{"formula": "GaS", "sg": "P6₃/mmc", "xc": "rev-vdW-DF2", "heat of formation [eV/atom]": -0.48, "lab value": "GaS (hexagonal, P63/mmc): formation enthalpy = -209.2 kJ/mol, or -1.084 eV/atom (298 K)"}
{"formula": "CaCl₆RbSb", "sg": "P312", "xc": "r²SCAN+D3(BJ)", "remark": "doubtful: it includes the strain energy of another functional's geometry", "heat of formation [eV/atom]": -1.92}